{"formula": "monoclinic ordered FeSe0.5S1.5", "sg": "Pm", "xc": "r2SCAN", "single-axis rms displacement u_rms (Fe, 298 K) [Å]": 0.052, "single-axis rms displacement u_rms (Se, 298 K) [Å]": 0.054, "single-axis rms displacement u_rms (S, 298 K) [Å]": 0.058}
{"formula": "hexagonal pentatitanium trisilicide", "xc": "r2SCAN", "energy of the highest-frequency phonon mode [meV]": 56}